Within RPBE on rescaled r2SCAN geometries, a free-standing (110) nanofilm (thickness 1.87 nm) of osmium monosilicide (Pm-3m, #221) (9 atomic layers, 300 K, current along [001]) (remark: not checked against measurements) is found to have a ballistic Landauer conductance per width of 15.8 G₀/nm, a specific ballistic conductance G_b/A of 0.646 ×10¹⁵ S/m², a ballistic conductance per area normalized to the bulk value of 1.42 and a ratio of electrical conductivity to that of the bulk for a common constant relaxation time of 0.886.
Within binary-encounter-Bethe (BEB) theory on G0W0 levels//ωB97X-D3(BJ), gaseous Ta(NH2)5 (name: pentaamidotantalum) (remark: not checked against measurements) is found to have a total ionization cross section at an incident electron energy of 70 eV of 20.7 Å², a total ionization cross section at an incident electron energy of 100 eV of 20.1 Å², a total ionization cross section at an incident electron energy of 200 eV of 16.0 Å², a total ionization cross section at an incident electron energy of 500 eV of 9.44 Å² and a total ionization cross section at an incident electron energy of 1000 eV of 5.73 Å².
Within r2SCAN+rVV10, the etch step (*N)3SiF + H(g) → (*N)2SiF• + *NH (H• breaking the Si-N back bond, from the N side) on F/NH-terminated a-Si3N4 (4.3 F/nm², 4.3 NH/nm²) (at a site with one Si that starts bonded to F at 1.58, N at 1.73, N at 1.77 and N at 1.80 Å, whose 1.73 Å bond breaks, 1.16 nm² cell) (remark: one patch of a glass that a learned potential made; one site of one small amorphous model; the saddle covers only a later part of the step; the surface is metastable, as it has a lower form; so low a frequency is only rough) is found to have a lower limit of the transition-state imaginary vibrational frequency of 167 1/cm.
Within DFT (r2SCAN), Pd at the Ir Σ11 (113) symmetric tilt GB with [1-10] tilt axis (fcc) (one solute atom per 0.86 nm²) (remark: not checked against measurements) is found to have a FS segregation energy with the solute in its most stable site on either fracture surface, substitutional site in bulk Ir as zero (negative = bound) of -0.99 eV.
polar o-Hf0.5Zr0.5O2 co-doped with cation-site Sc (6.25%) and anion-site Cl (3.12%) (stress-free, one quasi-random Hf15Zr15Sc2O62Cl2 cell, single domain, axis 1 the long one and 3 along the polarization as counted from fluorite) was studied in hybrid DFT (HSE06) (remark: not checked against measurements), where its elastic stiffness C11 equals 334 GPa, its elastic stiffness C22 equals 383 GPa, its elastic stiffness C33 equals 366 GPa, its elastic stiffness C23 equals 115 GPa, its elastic stiffness C13 equals 83 GPa and its elastic stiffness C12 equals 126 GPa.
A Zn atom (bonded to 4 O; 3.99 Å from the defect) at interstitial H (charge -1; as H on metal; nearest metals Zn at 1.6 Å, Zn at 1.6 Å, In at 2.9 Å, In at 2.9 Å and In at 3.2 Å) in amorphous oxide of In and Zn in the atomic ratio 1:1 was studied in LAK on r2SCAN geometries (remark: such values missed their lab check; a learned potential made the glass; usually not the lowest form at this charge; includes a lasting rearrangement of the glass), where its ⁶⁷Zn quadrupolar coupling constant C_Q equals 24.9 MHz.
the reactant complex for gas-phase abstraction from MoCl4 by SiCl3 to give MoCl3 and SiCl4 (quartet) was studied in ωB97X-D3(BJ), where its S_rel (298 K, 1 bar, separated reactants as zero) equals -174.0 J/(mol K), its additional inter-reactant Mo–Si bond distance equals 2.76 angstrom, its Mayer bond order of the extra molybdenum–silicon bond connecting the two reactant fragments equals 0.42, its q_Hirshfeld (first reactant fragment) equals -0.07 e and its summed atomic spin populations Σρ_spin of the reactant 1 fragment equals 2.43.
Within r2SCAN+rVV10, the reaction CoI2* → CoI2(g) at the added Co atom (originally bonded to 4 Cl) on CoCl2(10-14) slab with one more CoCl2 unit (1.49 nm² cell) (remark: not checked against measurements) is found to have an E_des of the etch product of 1.56 eV.